Simulation summary

[r²SCAN ΔSCF on r²SCAN+rVV10 geometries] hydroxylated wz-ZnO(0001) (5.6 μ-OH nm⁻²), surface Zn atom (bonded to 3 O, and to N of the adsorbate; 1.3 Å below the adsorbate-free surface's top heavy atom; one of 3 alike) beside the adsorbed product of the step OH* + N2H4 → NHNH2* + H2O, coverage 0.92 per nm² (remark: the slab has an unscreened polarization field; the slab's own field lowers the top's lines by roughly 0.2 eV against the substrate's; the product may have lower forms): Zn 2p3/2 binding energy shift relative to the substrate peak = 0.16 eV, Zn 2p3/2 BE shift from the substrate line (initial-state part only) = 0.10 eV